delta1-lithium zinc phosphate by DFT-r2SCAN => single-axis rms displacement u_rms (Li, 0 K) 0.081 Å, single-axis rms displacement u_rms (Zn, 0 K) 0.044 Å, single-axis rms displacement u_rms (P, 0 K) 0.042 Å, single-axis rms displacement u_rms (O, 0 K) 0.059 Å
brownmillerite Fe2Sr2O5 [Ima2] by r2SCAN+U => maximum phonon frequency 704 cm^-1, highest zone-centre LO frequency 698 cm^-1, phonon band center 303 cm^-1, Debye characteristic temperature from the first moment of the phonon spectrum 580 K, largest frequency gap in the phonon band structure 0 cm^-1, vibrational energy at 0 K 56.3 meV/atom
CuHoGe [P63/mmc], n-type carriers by r2SCAN + spin-orbit coupling (remark: The undoped crystal's own electrons and holes change the coefficient by 10 μV/K or more up to 10²¹ per cm³ at 300 K, up to 10²¹ at 600 K and up to 10²¹ at 900 K, and the second set's often at heavier doping and lower temperature too. Those values hang on the overlap, and on giving electrons and holes the same relaxation time. r2SCAN can close a real gap. In the DFT code and without spin-orbit coupling, HSE06 gives these bands no gap) => Seebeck coefficient S at T = 600 K and doping concentration 1e+18 cm⁻³ -25 μV K⁻¹, Seebeck coefficient S at T = 600 K and doping concentration 1e+19 cm⁻³ -25 μV K⁻¹, Seebeck coefficient S at T = 600 K and doping concentration 1e+20 cm⁻³ -26 μV K⁻¹, Seebeck coefficient S at T = 600 K and doping concentration 1e+21 cm⁻³ -30 μV K⁻¹
SrGa2Te4 [Cccm], holes by r2SCAN + spin-orbit coupling (remark: The undoped crystal's own electrons and holes change the coefficient by 10 μV/K or more up to 10¹⁸ per cm³ at 600 K and up to 10¹⁹ at 900 K, and the second set's often at heavier doping and lower temperature too. Those values, of which some even have their sign reversed, hang on the gap, and on giving electrons and holes the same relaxation time. r2SCAN usually makes a gap too narrow. HSE06 gives these bands a gap of 0.85 eV) => Seebeck coefficient S at T = 900 K and doping concentration 1e+18 cm⁻³ -93 μV K⁻¹, Seebeck coefficient S at T = 900 K and doping concentration 1e+19 cm⁻³ 355 μV K⁻¹, Seebeck coefficient S at T = 900 K and doping concentration 1e+20 cm⁻³ 278 μV K⁻¹, Seebeck coefficient S at T = 900 K and doping concentration 1e+21 cm⁻³ 112 μV K⁻¹